Simulation summary

low-cristobalite SiO2(101) (single-silanol coverage: 4.9 nm⁻²), band of the rock of CH3 bonded to N (the 4th highest in wavenumber of 4 such; 3 modes per cell) at the reacting site after the step Hf-O-H* + SiH(NMe2)3 → Hf-O-SiH(NMe2)2* + HNMe2 (earlier: HfCl4 binds at O-H and loses Cl as HCl, then H2O replaces the grafted group's Cl with OH, releasing HCl (three times)), 1.6 nm² cell | PBEsol (remark: not checked against measurements; the product may have lower forms) | infrared intensity (per cell, field normal to the surface) 4.8 km/mol
InP(110) slab, initially bare, with Br surface coverage of 12.2 atoms per square nanometre, reaction 1/2 Br2(g) → Br(surface), 1.47 nm² cell | RPBE//r2SCAN+rVV10 (remark: r2SCAN+rVV10 missed its lab check on metals; a rebuilt layer, which a real surface needn't reach) | mean reaction energy (from zero up to this coverage) -0.96 eV | mean reaction energy (from 10.9 per nm² up to this coverage) -0.71 eV
monoclinic ZrO2 [P21/c], Ga on Zr's site next to Ge on Zr's site, charge -3, atom: Ga with 6 O at 1.93 to 2.31 Å, part of the defect | HSE06 ΔSCF on r2SCAN geometries (remark: such values missed their lab check, which had only other elements) | core-level Ga 2p binding-energy shift (relative to Ga on Zr's site at charge -1) -0.48 eV
isolated Li atom on suspended defect-free single-layer 2H-WSe2, strained 6% biaxially in tension | RPBE on r2SCAN+rVV10 geometries (remark: the same calculation in r2SCAN+rVV10 missed its lab check) | binding energy (at its deepest site, against the free atom, positive if bound) 1.55 eV | energy relative to the free atom (at the transition state for passing through) 0.70 eV
non-crystalline InGaZnO4 carrying 6.9 OH per nm² of surface, adsorbed product of the step O-Sn(NMe2)3* + H2O → O-Sn(NMe2)2(OH)* + HNMe2 (earlier: Sn(NMe2)4 binds at O-H and loses NMe2 as HNMe2), coverage 0.86 per nm² | r2SCAN on r2SCAN+rVV10 geometries (remark: one small patch, and a learned potential made the glass; the surface is metastable, as it has a lower form; the product may have lower forms) | shift of the vacuum level by the adsorbate (relative to the adsorbate-free surface) 0.32 eV
Ga2O3 in the amorphous state, Ga atom (neighbours O at 1.83, 1.86 and 1.87 Å; H at 1.55 Å; nearest metal Ga at 3.04 Å; 1.55 Å from the defect) at an O vacancy with one H 2.9 Å away (charge -1; as H on metal; the missing O was bonded to 3 Ga; the metals nearest to the vacant site are Ga at 1.3 Å, Ga at 1.6 Å, Ga at 2.6 Å, Ga at 3.5 Å and Ga at 3.5 Å) | r2SCAN ΔSCF (remark: not checked against measurements; a learned potential made the glass; metals trap two of the electrons; without the cell's charged background, about 0.2 eV higher per unit of positive charge) | core-level Ga 2p binding-energy shift (relative to its element's mean in the defect-free film) -0.05 eV
diamond cubic Si [Fd-3m], S on Si's site next to Sb on Si's site, charge +1, C3v symmetry, atom: the defect's S, with 3 Si as neighbours | RPBE at r2SCAN's lattice | single-atom (Einstein) wavenumber (stiffest axis, with all other atoms held, 64-site cell, one k-point) 298 cm-1
Al7BN8 [Cm], Gd(Al), an ordered alloy, on the 4b site with 4 N neighbours at a mean 1.90 Å | HSE06 | distance from the Gd atom to its nearest neighbour, N (charge -2) 2.21 Å | displacement of the Gd atom from the lattice site (charge -2) 0.11 Å
pristine CoSi2(111) slab with Si-Co-Si trilayer termination after Cl adsorption at 16.4 per nm², reaction HCl(g) → Cl(surface) + 1/2 H2(g), 1.10 nm² cell | RPBE//r2SCAN+rVV10 (remark: not checked against measurements; a rebuilt layer, which a real surface needn't reach; r2SCAN+rVV10's magnetism here may be an artefact) | mean reaction energy (from zero up to this coverage) -0.25 eV
sinoite (Si2N2O), nearest-neighbor Al(Si)–B(Si) pair, charge 0, spin 1, about C1 symmetry, nucleus: N with 1 B at 1.58 Å, 1 Si at 1.77 Å and 1 Al at 1.93 Å, with the most spin | HSE06 | principal ¹⁴N hyperfine value (smallest in size) -5.63 MHz | principal ¹⁴N hyperfine value (middle in size) -5.76 MHz | principal ¹⁴N hyperfine value (largest in size) 52.9 MHz | core-polarization part of the isotropic ¹⁴N hyperfine coupling -19.5 MHz
amorphous In-Ga-Zn oxide (In:Ga:Zn = 2:3:1), In atom (bonded to 5 O; to 4 O without the defect; 2.59 Å from the defect) at interstitial H (charge +1; as a hydroxyl; nearest metals Ga at 2.3 Å, Zn at 2.5 Å, In at 2.6 Å, Ga at 3.0 Å and In at 3.2 Å) | HSE06 on r2SCAN geometries (remark: such values missed their lab check, which had only other elements; a learned potential made the glass) | quadrupole coupling C_Q of ¹¹⁵In -227 MHz
non-crystalline Ga-Zn oxide of metal composition Ga:Zn = 5:1, O atom (bonded to 3 Ga; 2.58 Å from the defect) at an O vacancy (charge 0; the missing O was bonded to 3 Ga; nearest metals Ga at 1.5 Å, Ga at 1.6 Å, Ga at 2.8 Å, Ga at 3.1 Å and Ga at 3.7 Å) | LAK on r2SCAN geometries (remark: such values missed their lab check; a learned potential made the glass) | quadrupole coupling C_Q of ¹⁷O 5.18 MHz
ZnSe (F-43m) at 6.25% As occupancy of the Se site (1.4×10²¹ As atoms per cm³), periodic array of neutral dopants, at the undoped r2SCAN lattice | r²SCAN (remark: not checked against measurements) | mean linear lattice strain if the cell were freed -0.045 % | linear lattice strain per dopant density -0.32 Å³ | calculated change in the band gap from the dopants' lattice strain alone 0.006 eV
reaction Hf(cyclo[CCHCHCHCH])Cp(NH)* → Hf(cyclo[CCHCHCHCH])(Cp)* + NH* on Hf/N-terminated HfN(100) | rev-vdW-DF2 (remark: this method missed its lab check) | activation barrier from the adsorbed reactant 2.28 eV
the reaction Al(N(CH3)2)2* → Al(N(CH3)2)* + N(CH3)2* on η2-CuAl(001) | non-spin-polarized r2SCAN+rVV10//rev-vdW-DF2 in VASP (remark: the same calculation in rev-vdW-DF2 missed its lab check; these minima needn't be the lowest) | forward barrier from the local minimum just before the transition state 1.435 eV | reverse barrier from the local minimum just after the transition state 0.098 eV
chlorine-passivated Si0.5Ge0.5(100)-2×1 surface (one Cl on each dimer atom), F atom (bonded to Si of the surface) of reacted XeF2 (split into Xe (with no bond to the surface), F (on Ge and Si) and F (on Si)), coverage 0.82 per nm² | r2SCAN ΔSCF on r2SCAN+rVV10 geometries (remark: not checked against measurements; one random arrangement of the alloy; other products may be lower) | core-level F 1s binding-energy shift (relative to F bonded to Xe in gaseous XeF2) -0.59 eV | initial-state part of the F 1s shift (relative to F bonded to Xe in gaseous XeF2) 0.75 eV | final-state (screening) part of the F 1s shift (relative to F bonded to Xe in gaseous XeF2) -1.34 eV